r2SCAN gives 2H-tantalum(IV) sulfide [P6_3/mmc] a spectral width of the transparent region above the lowest plasmon frequency of 0.27 eV, a width of the energy window where the principal components of Re ε differ in sign of 0.46 eV, a C* (CIE L*C*h) of 8, a CIE L* of 56, a CIE a* of 2 and a CIELAB b* of -8.

r2SCAN+rVV10 predicts that Sr2LaO3 [C2/m] has a spectral width of the transparent region above the lowest plasmon frequency of 0.69 eV, a width of the energy window where the principal components of Re ε differ in sign of 0.00 eV, a C* (CIE L*C*h) of 62, a CIE L* of 52, a CIE a* of 40 and a CIELAB b* of 48.

r2SCAN gives Ac4AsS3 [R-3m] a spectral width of the transparent region above the lowest plasmon frequency of 0.09 eV, a width of the energy window where the principal components of Re ε differ in sign of 0.00 eV, a C* (CIE L*C*h) of 35, a CIE L* of 42, a CIE a* of 35 and a CIELAB b* of 1.

r2SCAN predicts that cubic La2Sb2O7 [Fd-3m] has a spectral width of the transparent region above the lowest plasmon frequency of 0.64 eV, a width of the energy window where the principal components of Re ε differ in sign of 0.00 eV, a C* (CIE L*C*h) of 10, a CIE L* of 47, a CIE a* of -6 and a CIELAB b* of 8.

r2SCAN predicts that hexagonal hafnium mononitride [P6_3/mmc] has a spectral width of the transparent region above the lowest plasmon frequency of 0.00 eV, a width of the energy window where the principal components of Re ε differ in sign of 0.00 eV, a C* (CIE L*C*h) of 9, a CIE L* of 85, a CIE a* of 0.00 and a CIELAB b* of 8.

r2SCAN+rVV10 gives KHg [Pm-3m] a spectral width of the transparent region above the lowest plasmon frequency of 0.61 eV, a width of the energy window where the principal components of Re ε differ in sign of 0.00 eV, a C* (CIE L*C*h) of 60, a CIE L* of 91, a CIE a* of -14 and a CIELAB b* of 59.

r2SCAN gives orthorhombic cesium neodymium copper telluride (CsNdCuTe3) [Cmcm] a spectral width of the transparent region above the lowest plasmon frequency of 0.00 eV, a width of the energy window where the principal components of Re ε differ in sign of 0.61 eV, a C* (CIE L*C*h) of 12, a CIE L* of 52, a CIE a* of -1 and a CIELAB b* of -12.

r2SCAN gives orthorhombic Sn4O7F [Imm2] a spectral width of the transparent region above the lowest plasmon frequency of 3.38 eV, a width of the energy window where the principal components of Re ε differ in sign of 0.05 eV, a C* (CIE L*C*h) of 19, a CIE L* of 15, a CIE a* of 7 and a CIELAB b* of -18.